DFT results

## Mo(CH2CHCHCH2)3 adsorbed on Mo(110) precovered with 1.7 CH2CHCHCH2 per nm², 1.75 nm² cell
r2SCAN+rVV10//rev-vdW-DF2 results
remark: the same calculation in rev-vdW-DF2 missed its lab check on clean surfaces; an adsorbed state may be short-lived
shift in adsorption energy vs. the clean surface (positive if weaker): 3.00 eV

## CHOH* on p-cymene-precovered Ru(0001) (0.6 cymene/nm²), 1.59 nm² cell, cymene: p-cymene
optB88-vdW//rev-vdW-DF2 results
remark: the same calculation in rev-vdW-DF2 missed its lab check on clean surfaces; an adsorbed state may be short-lived; the clean surface's cell may differ in width
shift in adsorption energy vs. the clean surface (positive if weaker): 0.13 eV